Computed values

We ran r2SCAN+rVV10 on Ba8NiCu2 [C2/m] and found that its volume magnetization μ0M is 0.009 T and its electron spin polarisation at εF is -25 %.